Compound; Space group; System; Theory; Result; experiment
orthorhombic NiCrO4; Cmcm, No. 63; -; r2SCAN; "crystallographic density Dx 4.27 g/cc; energy relative to competing phases -91 meV per atom; E_coh 4.90 eV/atom"; -
rhombohedral La4Ir2NCl; R-3m, No. 166; no spin; r²SCAN+D4; "crystallographic density Dx 8.31 g/cc; electronic DOS g(EF) 0.781 per eV per atom"; -
monoclinic Mg3Se2S; Cc, No. 9; -; r2SCAN; "crystallographic density Dx 2.91 g/cc; energy relative to competing phases 18 meV per atom; E_coh 3.71 eV/atom"; -
tetragonal SrAcCrO4; I4mm, No. 107; -; r2SCAN; "crystallographic density Dx 7.39 g/cc; energy relative to competing phases -5 meV per atom; E_coh 6.01 eV/atom"; -
rhombohedral NiSc8Al7F48; R-3, No. 148; -; r2SCAN; "crystallographic density Dx 3.04 g/cc; energy relative to competing phases 7 meV per atom; E_coh 5.57 eV/atom"; -
monoclinic Sc5O; C2/c, No. 15; -; r2SCAN; "crystallographic density Dx 3.27 g/cc; energy relative to competing phases 92 meV per atom; E_coh 4.81 eV/atom; electronic DOS g(EF) 0.85 per eV per atom"; -
tetragonal AgCdAlTe3; I-42d, No. 122; -; r2SCAN; "crystallographic density Dx 5.43 g/cc; energy relative to competing phases 6 meV per atom; E_coh 2.86 eV/atom"; -
trigonal Ba9Ca17PdO27; P3m1, No. 156; -; PBEsol; "crystallographic density Dx 4.85 g/cc; energy relative to competing phases 118 meV per atom"; -
Sc12Ni6Te; Im-3; -; r²SCAN+rVV10; "crystallographic density Dx 4.64 g/cc; energy relative to competing phases 26 meV per atom; E_coh 4.78 eV/atom; electronic DOS g(EF) 0.72 per eV per atom"; -
chalcopyrite MgGeAs2; -; -; PBEsol; "crystallographic density Dx 4.17 g/cc; energy relative to competing phases 35 meV per atom"; -
monoclinic Al2Te2Se; Cc, No. 9; -; r2SCAN; "crystallographic density Dx 4.20 g/cc; energy relative to competing phases 24 meV per atom; E_coh 3.55 eV/atom"; -
2H-TaS2; -; -; r²SCAN+rVV10; "crystallographic density Dx 6.89 g/cc; energy relative to competing phases -11 meV per atom; electronic DOS g(EF) 0.48 per eV per atom"; density = 6.93 g/cm³ (2s, x-ray)